Calculated properties

Formula & Space group & Theory & Result \\
\hline
ZnAu$_2$Cl$_8$ & No. 15 & r2SCAN+rVV10 & EFG V$_{zz}$ (Au) -4.06 ×10²¹ V/m²; gold electric field gradient (EFG) asymmetry parameter 0.78 \\
Ba$_2$Au$_6$Ga & No. 164 & r2SCAN meta-GGA & EFG V$_{zz}$ (Au) 11.9 ×10²¹ V/m²; gold electric field gradient (EFG) asymmetry parameter 0.91 \\
Ir2InB2 & Fddd & r2SCAN meta-GGA & EFG V$_{zz}$ (Ir) 32.1 ×10²¹ V/m²; iridium electric field gradient (EFG) asymmetry parameter 0.00; unsigned quadrupole coupling constant (QCC) of Ir 634 MHz; highest zero-field quadrupole resonance frequency of the Ir nuclei 317 MHz \\
Cu2InIrO6 & C2/c & r2SCAN+U & EFG V$_{zz}$ (Ir) 15.4 ×10²¹ V/m²; iridium electric field gradient (EFG) asymmetry parameter 0.10; unsigned quadrupole coupling constant (QCC) of Ir 305 MHz; highest zero-field quadrupole resonance frequency of the Ir nuclei 153 MHz \\
HgV$_4$O$_{10}$ & No. 12 & r2SCAN+U & EFG V$_{zz}$ (Hg) -51.1 ×10²¹ V/m²; mercury electric field gradient (EFG) asymmetry parameter 0.16; unsigned quadrupole coupling constant (QCC) of Hg 478 MHz; highest zero-field quadrupole resonance frequency of the Hg nuclei 240 MHz \\
La3Rh2Pt2Ge4 & Immm & r2SCAN meta-GGA & EFG V$_{zz}$ (Rh) 0.38 ×10²¹ V/m²; rhodium electric field gradient (EFG) asymmetry parameter 0.44; EFG V$_{zz}$ (Pt) 42.6 ×10²¹ V/m²; platinum electric field gradient (EFG) asymmetry parameter 0.34 \\
Sc3AuAl2 & P4/mmm & r2SCAN meta-GGA & EFG V$_{zz}$ (Au) -5.79 ×10²¹ V/m²; gold electric field gradient (EFG) asymmetry parameter 0.00; unsigned quadrupole coupling constant (QCC) of Au 76.6 MHz; highest zero-field quadrupole resonance frequency of the Au nuclei 38.3 MHz \\
Sr$_2$NiIrGe$_2$ & No. 72 & r2SCAN+rVV10 & EFG V$_{zz}$ (Ir) -8.20 ×10²¹ V/m²; iridium electric field gradient (EFG) asymmetry parameter 0.30; unsigned quadrupole coupling constant (QCC) of Ir 162 MHz; highest zero-field quadrupole resonance frequency of the Ir nuclei 82.1 MHz \\
HfZrPt$_2$ & No. 38 & r2SCAN meta-GGA & EFG V$_{zz}$ (Hf) 1.73 ×10²¹ V/m²; hafnium electric field gradient (EFG) asymmetry parameter 0.74; unsigned quadrupole coupling constant (QCC) of Hf 141 MHz; highest zero-field quadrupole resonance frequency of the Hf nuclei 28.4 MHz \\
AgGeIrO$_6$ & No. 15 & r2SCAN meta-GGA & EFG V$_{zz}$ (Ir) 5.29 ×10²¹ V/m²; iridium electric field gradient (EFG) asymmetry parameter 0.45; unsigned quadrupole coupling constant (QCC) of Ir 104 MHz; highest zero-field quadrupole resonance frequency of the Ir nuclei 53.9 MHz \\
Cu$_2$PtGa & No. 11 & r2SCAN meta-GGA & EFG V$_{zz}$ (Pt) -7.17 ×10²¹ V/m²; platinum electric field gradient (EFG) asymmetry parameter 0.54 \\
TmHg3 & P63/mmc & r2SCAN meta-GGA & EFG V$_{zz}$ (Hg) 13.7 ×10²¹ V/m²; mercury electric field gradient (EFG) asymmetry parameter 0.94; unsigned quadrupole coupling constant (QCC) of Hg 128 MHz; highest zero-field quadrupole resonance frequency of the Hg nuclei 72.9 MHz \\